{"compound": "CH₃OH* → CH₃* + OH* on the Al-terminated γ-TiAl (110) surface", "method": "harmonic transition-state theory on r²SCAN+rVV10//rev-vdW-DF2", "remark": "the same calculation in rev-vdW-DF2 missed its lab check on barriers; the energy of spin polarization is rev-vdW-DF2's; the program warned about an electronic state; the slab's lower magnetic state isn't used", "log10 of the forward rate coefficient in s⁻¹ at 200 °C": 1.5, "log10 of the forward rate coefficient in s⁻¹ at 300 °C": 3.6, "log10 of the forward rate coefficient in s⁻¹ at 400 °C": 5.2, "300 °C reverse rate constant per site at unit coverages, log10(k/s⁻¹)": -7.6, "common logarithm of the reaction probability per molecule striking the surface from the gas at 300 °C": -5.7}